DFT results

γ-Ni3Mo, (0 0 1)-oriented surface, 8.8-Å-thick slab by PBEsol -> γ_surf 3.05 J m⁻²
ZnNi5Sc4 [P4/mmm], (1 1 0)-oriented surface, 4.4-Å-thick slab by PBEsol -> γ_surf 1.36 J m⁻²
InP [P42/mnm], (0 0 1)-oriented surface, 6.2-Å-thick slab by r2SCAN -> γ_surf 0.74 J m⁻²; vs lab value: InP (F-43m): surface energy = 0.86 J/m² (single crystal, (110) face, indentation bend fracture)
Au2Ni [I4/mmm], (1 1 0)-oriented surface, 4.0-Å-thick slab by LDA (remark: doubtful: it includes the strain energy of another functional's geometry) -> γ_surf 2.10 J m⁻²
Co3RuLa2 [P63/mmc], (10-10)-oriented surface, 4.4-Å-thick slab by r2SCAN (remark: doubtful) -> γ_surf 0.65 J m⁻²
Ir2Hf2La [I4/mmm], (1 0 0)-oriented surface, 8.9-Å-thick slab by HSE06 (remark: doubtful: it includes the strain energy of another functional's geometry) -> γ_surf 1.70 J m⁻²
Al3InAsSb3 [Cm], (0 1 0)-oriented surface, 4.3-Å-thick slab by PBEsol -> γ_surf 0.48 J m⁻²
AuKSe [Cmcm], (0 1 0)-oriented surface, 12.2-Å-thick slab by SevenNet-l3i5 (machine-learned potential) -> γ_surf 0.14 J m⁻²
ZnCd2Se3 [P3m1], (11-20)-oriented surface, 4.2-Å-thick slab by HSE06 -> γ_surf 0.24 J m⁻²
Zr2TiGeO8 [Imm2], (100) surface, 9.9 Å film by SevenNet-0 (machine-learned potential) -> γ_surf 0.76 J m⁻²
AuCsH3 [I4/mmm], (1 0 0)-oriented surface, 12.5-Å-thick slab by r2SCAN -> γ_surf 0.17 J m⁻²
GaInNAs [Cm], (0 1 0)-oriented surface, 9.2-Å-thick slab by r2SCAN -> γ_surf 0.26 J m⁻²
Mn4FeNi5 [C2/m], (110) surface, 7.7 Å film by MACE-MPA-0 (machine-learned potential) -> γ_surf 1.97 J m⁻²
Pd4Te [P-421c], (1 1 0)-oriented surface, 7.6-Å-thick slab by HSE06 (remark: doubtful: it includes the strain energy of another functional's geometry) -> γ_surf 1.16 J m⁻²
CuAu4Pd3 [C2/m], (0 1 0)-oriented surface, 10.0-Å-thick slab by r2SCAN -> γ_surf 1.39 J m⁻²
TiV5 [Cmmm], (100) surface, 10.8 Å film by r2SCAN+D3(BJ)-ATM -> γ_surf 2.77 J m⁻²